Ti3NbC2N2 (Pmm2)
functional: HSE06
magnetic moment per atom: 0.22 μB per atom

In₃NAs₂ (#156), +1.5% uniaxial deformation along [0001]
functional: PBEsol
⟨ε_⊥⟩: -0.442 %

platinum aluminum silicide (PtAl₄Si) (#123)
functional: PBEsol
DOS near E_F (about ±0.2 eV): 0.271 states/eV per atom
modulus of rigidity (Hill average): 47.59 GPa
isotropic Young's modulus in the Voigt–Reuss–Hill (VRH) scheme: 124.7 GPa
stiffness matrix element C11: 161.6 GPa
stiffness matrix element C12: 91.91 GPa
stiffness matrix element C13: 84.23 GPa

InGa3As4 (Pmm2), +1% biaxial strain in the (010) plane, other dimensions held
functional: PBEsol
calculated bandgap: 0.00 eV
measured: In0.25Ga0.75As (alloy, F-43m): band gap = 1.18 eV (film, strained on GaAs, optical measurement)

MgZnTiSnO6 (R3)
functional: PBEsol
aggregate shear-wave velocity V_S: 3.359 km/s
θ_D from elastic constants: 506.2 K

Cu₂GaBS₄ (#82)
functional: r²SCAN
modulus of rigidity (Hill average): 50.03 GPa
isotropic Young's modulus in the Voigt–Reuss–Hill (VRH) scheme: 129.1 GPa
highest phonon frequency at q = 0 for the cell used in the calculation: 599.6 cm^-1
ΔE_mix vs. I-42d CuBS₂ and I-42d CuGaS₂: 9.095 meV atom⁻¹
Poisson's ratio (Hill): 0.290
polycrystalline P-wave velocity: 6.282 km/s

zinc-blende MgTe, +1.6% (001) biaxial strain
functional: r²SCAN
D_calc: 3.706 g/cm³
⟨d_NN⟩: 2.807 Å
shortest bond length from Te to its first coordination sphere: 2.807 Å
first-shell Te bond distance (max.): 2.807 Å
out-of-plane strain ε_⊥ for the (001) orientation: -2.179 %
measured: unstrained MgTe (phase not stated): density = 3.86 g/cm³

B2NP (Pmn21)
functional: HSE06
remark: doubtful: it includes the strain energy of another functional's geometry
ΔH_f: -0.37 eV atom⁻¹

InAlB₂Sb₄ (#25)
functional: PBEsol
ΔH_f: 0.35 eV atom⁻¹

BaRhSiO₆ (#149)
functional: LDA+U
magnetic moment per atom: 0.11 μB per atom

Co₂NiCu₃Sn₆ intermetallic (#148), at 12 gigapascals
functional: r²SCAN
V/N: 16.1 Å3/atom

CoCuAl₂ intermetallic (#44)
functional: MACE-MPA-0 (machine-learned potential)
remark: doubtful: it relaxed to a cell whose proportions differ from the given one's by over 8%
ΔH_f: -0.33 eV atom⁻¹

Ge₂Sb₂Se₅ (#160)
functional: r²SCANh+SOC
calculated lowest direct bandgap: 0.201 eV

W3MoS3Se5 (P3m1), -1% biaxial strain in the (0001) plane
functional: GFN1-xTB (tight binding)
remark: doubtful: it relaxed to a cell whose proportions differ from the given one's by over 8%
V/N: 17.9 Å3/atom

Sc3IrIn2Al3 (P-62m)
functional: r²SCAN
calculated bandgap: 0.00 eV

AuPS₂ (#8)
functional: CAM-B3LYP
calculated bandgap: 3.42 eV